DFT results

r2SCAN+rVV10 on rescaled r2SCAN geometries run on hexagonal tungsten carbide (WC) (P-6m2), interstitial sulfur, S on the C site with the host atom pushed off it, p(H2S) = p(H2) = 1 bar, assuming no compound formation (remark: not checked against measurements) finished: log₁₀ solubility of S (S/host atomic ratio) at 100 °C = -83.4, log₁₀ solubility of S (S/host atomic ratio) at 400 °C = -47.4, log₁₀ solubility of S (S/host atomic ratio) at 800 °C = -30.5
r2SCAN run on amorphous In-Zn-O with In:Zn = 5:1, O atom (bonded to 4 In; 3.87 Å from the defect) at interstitial H (charge -1; as H on metal; nearest metals Zn at 1.7 Å, In at 1.9 Å, In at 2.3 Å, In at 3.1 Å and In at 3.4 Å) (remark: not checked against measurements; a learned potential made the glass; usually not the lowest form at this charge; without the cell's charged background, about 0.2 eV higher per unit of positive charge; with the core hole its sign may differ) finished: O 1s binding energy shift in the initial-state approximation, relative to the O mean in the pristine film = 0.01 eV, defect-induced initial-state shift in the O 1s binding energy of the same atom = 0.04 eV
PBEsol run on anatase TiO2/HfO2 (001) superlattice, 2:1 layering, zero stress, C2/c, ideal-anatase axes labelled a ≤ b, monodomain at 0 K, strain held fixed (remark: the same calculation in r2SCAN+rVV10 missed its lab check) finished: ⟨ε_s⟩ = 40.8, ε_⊥(ω = 0) normal to the layers = 21.3, static dielectric constant ε_0 in the a direction = 50.6, static relative permittivity along the b axis = 50.6, static dielectric constant along c = 21.4
HSE06 run on rhombohedral bismuth selenide, hydrogen atom occupying a selenium lattice site, Wyckoff 6c, CN = 3 (Bi), d_avg = 2.85 Å, μ_i = μ_i(elemental phase) (remark: not checked against measurements) finished: formation energy ΔE_f with the Fermi level at the center of the bandgap = 1.52 eV, stable charge state q at midgap E_F = 1 e, formation energy at the VBM for charge state +1 = 1.10 eV
DD-PBE0 on HSE06 geometries run on hexagonal lanthanum oxide, pair made of a germanium atom occupying a lanthanum lattice site and a fluorine atom occupying an oxygen lattice site, charge -1, spin 1/2, on the O site with 4 La at a mean 2.39 Å, about C1 symmetry, nucleus: O with 1 Ge at 1.99 Å and 5 La at 2.63 to 2.96 Å, 1.99 Å from the atom with the most spin (remark: this charge is never the stable one) finished: ¹⁷O isotropic hyperfine coupling constant = -4.08 MHz, anisotropic part b of the ¹⁷O hyperfine interaction (A∥ = a_iso + 2b) = -6.78 MHz, ¹⁷O nuclear quadrupole coupling e²Qq/h = -3.23 MHz, spin-up minus spin-down electron count in the atom's Voronoi cell = 0.056 electrons
HSE06 (relaxed in HSE06) run on chlorine-on-oxygen substitutional defect in amorphous indium-gallium-zinc oxide (In:Ga:Zn molar ratio of 1:3:2), on a threefold-coordinated O site with Ga (1.84, 1.85 Å) and Zn (1.99 Å) neighbors in the pristine host (remark: a learned potential made the glass; not checked against measurements; one site in one model) finished: Fermi level, counted upwards from the conduction band minimum, at which the ion takes two electrons and parts into a neutral O vacancy and a distant ion (charge +1) = 0.10 eV
r2SCAN ΔSCF on r2SCAN+rVV10 geometries run on clean (100) surface of germanium with p(2×2) ordering of buckled dimers, C atom (bonded to 3 H and Si; one of 3 alike) of intact adsorbed SiHMe3, surface coverage 0.78 nm⁻² (remark: its lab check passed, but had no case like this) finished: E_B(C 1s) (adsorbate-free surface E_vac = 0, calibrated to one experimental line) = 289.18 eV
LAK on r2SCAN geometries run on amorphous Ga2O3, Ga atom (bonded to 5 O; 3.24 Å from the defect) at an O vacancy with one H 2.4 Å away (charge -1; as H on metal; the missing O was bonded to 4 Ga; the metals nearest to the vacant site are Ga at 1.2 Å, Ga at 1.5 Å, Ga at 3.2 Å, Ga at 3.4 Å and Ga at 3.4 Å) (remark: such values missed their lab check; a learned potential made the glass; metals trap two of the electrons) finished: ⁷¹Ga quadrupolar coupling constant C_Q = 18.9 MHz
BEEF-vdW on rescaled rev-vdW-DF2 geometries run on Mo(100) slab with a single H-for-Mo substitution at 4.6 Å depth, H sitting off-center within the vacancy, E_f of the vacancy included (remark: the same calculation in rev-vdW-DF2 missed its lab check on pure metals) finished: substitution energy of H for Mo, H from gaseous ½ H2, Mo returned to solid Mo = 3.12 eV
finite-field PBEsol run on hydroxylated monoclinic HfO2(-111), with 2.3 terminal OH and 2.3 bridging OH per nm², those unreacted O-H bonds that were held in place (4 per cell) around the step O-HfCl3* + H2O → O-HfCl2(OH)* + HCl (earlier: HfCl4 binds at O-H and loses Cl as HCl), 1.3 nm² cell (remark: not checked against measurements; the product may have lower forms; each bond is taken as a local mode) finished: ΣI_IR of their stretches (after the step, E ∥ surface normal) = 85 km/mol
r2SCAN run on amorphous In-Ga oxide (In:Ga = 3:1), O atom (bonded to 1 In and 2 Ga; 2.91 Å from the defect) at an O vacancy (charge +2; the missing O was bonded to 3 In and 1 Ga; nearest metals In at 2.1 Å, Ga at 2.4 Å, In at 2.5 Å, In at 2.7 Å and Ga at 3.3 Å) (remark: not checked against measurements; a learned potential made the glass; without the cell's charged background, about 0.2 eV higher per unit of positive charge; with the core hole its sign may differ) finished: O 1s binding energy shift in the initial-state approximation, relative to the O mean in the pristine film = -0.17 eV, defect-induced initial-state shift in the O 1s binding energy of the same atom = -0.02 eV
r2SCAN run on AlP:S (F-43m, N_S = 3.8×10²⁰ cm⁻³, 1.56% of P sites), neutral dopants arranged periodically, fixed undoped r2SCAN cell, without spin-orbit interaction (remark: the same calculation in HSE06 missed its lab check) finished: rigid-band electron optical effective mass of the undoped host at equal carrier density = 0.387 m₀, unscreened ħω_p (undoped host, rigid bands, same electron concentration) = 1.16 eV